Simulation summary

Task: estimate the r2SCAN meta-GGA result for orthorhombic CoFeB2 (Pmc2_1, #26) (remark: doubtful: it includes the strain energy of another functional's geometry).
Answer: ΔH_mix relative to FeB (Pnma) and CoB (Pnma) 22.53 meV atom⁻¹